Calculated properties

When Al2AsP in R3m, no. 160 is calculated with HSE06 hybrid DFT, the calculated minimum direct energy gap is 3.013 eV.